compound, space group, case, functional, Bader charge of P (on the site nearest the fault plane) [e], distance from P to its nearest atom (on the site nearest the fault plane) [Å], Bader charge of P (far from the fault) [e], distance from P to its nearest atom (far from the fault) [Å], relaxation volume (far from the fault) [Å³]
cubic copper, "Fm-3m, cubic", P_Cu at the (111) CTB, r2SCAN, -0.58, 2.527, -0.57, 2.529, 1.3